1. VMoIrAu intermetallic (space group Pmmm): r2SCAN+SOC formation energy per atom -0.13 eV per atom
2. Mn4RhAu3 (space group I4/mmm): SevenNet-0 (machine-learned potential) (remark: not the ground state) formation energy per atom -0.03 eV per atom
3. 2H-SiC (space group P63mc), wurtzite starting geometry: RPA@r2SCAN formation energy per atom -0.34 eV per atom; vs observed: SiC (phase not stated): formation enthalpy = -65.3 kJ/mol, or -0.338 eV/atom (298 K)
4. Mg2CdZnO4 (magnesium cadmium zinc oxide) (space group P-42m): r2SCAN formation energy per atom -2.10 eV per atom
5. PbF3 (lead fluoride) (space group Fm-3m): WC formation energy per atom -2.09 eV per atom
6. Y2ScInN4 (yttrium scandium indium nitride) (space group P4/mmm): PET-MAD-S 1.6 (machine-learned potential) formation energy per atom -1.49 eV per atom
7. MgIr2Sn2 intermetallic (space group P-3m1): optB88-vdW (remark: doubtful: it includes the strain energy of another functional's geometry) formation energy per atom -0.31 eV per atom
8. KCdP (potassium cadmium phosphide) (space group P4/nmm): PBEsol formation energy per atom -0.35 eV per atom
9. Zn3Zr2TiN6 (space group C2/m): r2SCAN formation energy per atom -0.99 eV per atom
10. ScTaB4 (scandium tantalum boride) (space group P6/mmm): rev-vdW-DF2 formation energy per atom -0.91 eV per atom
11. SrNiRuSiGe (space group C2221): PET-OMat-S (machine-learned potential) formation energy per atom -0.55 eV per atom
12. RbK2ScBr6 (rubidium potassium scandium bromide) (space group R3): vdW-DF2 formation energy per atom -2.06 eV per atom
13. K2InCl5 (potassium indium chloride) (space group C2): HSE06 formation energy per atom -1.69 eV per atom
14. Heusler ScPd2Sn: AM05 formation energy per atom -0.91 eV per atom
15. KNaAu2S2 (potassium sodium gold sulfide) (space group Amm2): r2SCAN formation energy per atom -0.81 eV per atom
16. SbTaO4 (space group I41/a): HSE06 formation energy per atom -2.05 eV per atom
17. InAl2NP2 (space group Imm2): PBEsol formation energy per atom -0.52 eV per atom
18. Cu3TaS3Te (space group R3m): SCAN (remark: doubtful: it includes the strain energy of another functional's geometry) formation energy per atom -0.62 eV per atom
19. InGa4Al3N8 (indium gallium aluminum nitride) (space group R3m): PBEsol formation energy per atom -0.79 eV per atom
20. Sr2ZnO2Cl2 (space group C2/m): LDA (remark: doubtful: it includes the strain energy of another functional's geometry) formation energy per atom -2.53 eV per atom
21. Al2B (space group P-3m1): r2SCAN+rVV10 formation energy per atom 0.01 eV per atom
22. BaInGeH (space group P3m1): LDA formation energy per atom -0.55 eV per atom
23. BaReN3 (space group Cmcm): r2SCAN formation energy per atom -0.45 eV per atom
24. Co3CuAl4 (space group P4/mmm): PBEsol formation energy per atom -0.53 eV per atom
25. AgCuIn4 intermetallic (space group P4/mmm): r2SCAN+D3(BJ) formation energy per atom -0.05 eV per atom
26. Ga5AlSb6 (space group C222): LDA (remark: doubtful: it includes the strain energy of another functional's geometry) formation energy per atom -0.13 eV per atom
27. Au4CaSb2 (gold calcium antimonide) (space group R-3m): PET-OMAD-S (machine-learned potential) formation energy per atom -0.28 eV per atom
28. HfV2PtS8 (hafnium vanadium platinum sulfide) (space group C2/m): vdW-DF-cx (remark: doubtful: it includes the strain energy of another functional's geometry) formation energy per atom -0.96 eV per atom
29. YSAt (space group P21/m): LDA formation energy per atom -1.83 eV per atom
30. TaAu (space group P4/nmm): MS-B86bl formation energy per atom -0.14 eV per atom
31. CuPt2Zn intermetallic (space group I-4m2): PBEsol formation energy per atom -0.25 eV per atom
32. Sc2InN (scandium indium nitride) (space group R-3m): PBEsol formation energy per atom -1.29 eV per atom